First-principles data

crystal; space group; functional; calculated energy band gap [eV]; experiment
ZnTiN2; P-4m2; HSE; 2.7; -
CoPdGa; Pnma; r²SCAN; 0.0; -
Cu2ZnO4; Fd-3m; HSE; 1.7; -
Sr7V8O24; Pm-3m; r²SCAN; 0.2; -
Al2SeO6; P4_2/mnm; HSE; 3.8; -
Pt3P4; Pbca; r2SCAN+rVV10; 0.0; -
Li12AgTi5Si6O29; P4mm; HSE; 2.2; -
Sc5CS4; C2/m; r²SCAN; 0.0; -
MgAl2SiC3; Pnma; HSE; 2.9; -
CuAlN2; I-42d; r2SCAN+rVV10; 0.0; -
delafossite LaCuO2; R-3m; HSE; 3.9; -
AlPO4; I4/m; HSE; 4.1; AlPO4 (phase not stated): optical gap = 8.1 eV
Mn3VTe4; P6_3/mmc; HSE; 1.6; -
Mg2CrAu; P2_1/m; r²SCAN; 0.0; -
BaMnTaO5; C2/m; r2SCAN+U; 1.8; -
Ba6SrBr14; R-3; HSE; 5.6; -